{"compound": "tetragonal indium vanadate", "space_group": "#88", "method": "RPA@r2SCAN", "ΔEf [eV atom⁻¹]": -2.11}
{"compound": "rhombohedral lanthanum ferrite (112̄0) surface", "space_group": "#167", "system": "8.2 Å thick layer", "method": "HSE06", "largest on-site spin moment [Bohr magnetons]": 3.943}
{"compound": "Zr3RuLi2", "space_group": "P4/mmm", "method": "PET-OMAD-S (machine-learned potential)", "mean atomic volume [Å3/atom]": 17.7}
{"compound": "Cu2ZnGeS2Se2", "space_group": "Pmn21", "system": "(010) surface, 13.2 Å film", "method": "r2SCAN", "mean NN distance [Å]": 2.288, "geometric slab thickness excluding atomic radii [Å]": 11.32, "shortest nearest-neighbor distance [Å]": 2.212}
{"compound": "monoclinic Ba₂Ga₂Al₂Se₇S", "space_group": "#8", "method": "PBEsol", "ΔEf [eV atom⁻¹]": -1.20}
{"compound": "tetragonal TaRhAl₂ (110) surface", "space_group": "#123", "system": "4.1 Å thick layer", "method": "r2SCAN+SOC", "workfunction [eV]": 4.34}
{"compound": "Zr2Ti2C3", "space_group": "C2/m", "system": "(001) surface, 15.8 Å film", "method": "PBEsol", "workfunction [eV]": 3.33}
{"compound": "Ga3Al2P2As3", "space_group": "Cm", "system": "N substituting for P (site 1 of 2), 1 in 6", "method": "DD-RSH-CAM", "calculated largest gap near EF [eV]": 1.748, "calculated E_LUMO − E_HOMO [eV]": 1.748}
{"compound": "rhombohedral RbScS₂ (112̄0) surface", "space_group": "#166", "system": "9.5 Å thick layer", "method": "PBEsol", "calculated bandgap [eV]": 1.59}
{"compound": "cubic thallium hexafluorogermanate", "space_group": "#225", "method": "PBEsol", "C44 [GPa]": 6.62, "Hill-averaged Poisson ratio": 0.368, "longitudinal wave velocity of the polycrystalline aggregate [km/s]": 2.213, "polycrystalline transverse sound velocity [km/s]": 1.011, "Debye temperature from elastic wave velocities [K]": 131.8}
{"compound": "Mn2Ga3", "space_group": "P4/m", "system": "(110) surface, 8.5 Å film", "method": "HSE06", "largest on-site spin moment [Bohr magnetons]": 4.349}
{"compound": "Ca3Al3Si2NbO14", "space_group": "P321", "system": "Pb substituting for Al, 1 in 6", "method": "GW (G0W0@r2SCAN)", "remark": "doubtful", "calculated largest gap near EF [eV]": 2.417}
{"compound": "monoclinic BaH₂O₇Cl₂", "space_group": "#15", "system": "point defect Te_Cl, 1-in-4 replacement", "method": "PBEsol", "energy of substitution [eV]": -1.46}
{"compound": "AuCu3-type YbSn₃ (111) surface", "system": "5.3 Å thick layer", "method": "BEEF-vdW", "remark": "doubtful: it includes the strain energy of another functional's geometry", "surface formation energy [J m⁻²]": 0.53}
{"compound": "Cr₂Pd₂C", "system": "(101̄1)-oriented film, about 7 Å thick, orientation given in the ordered crystal's axes, with iron in place of the outermost chromium", "method": "HSEsol", "calculated bandgap [eV]": 0.00}
{"compound": "β-RbCrCl₃", "method": "MACE-MPA-0 (machine-learned potential)", "remark": "not the ground state", "mean atomic volume [Å3/atom]": 28.6}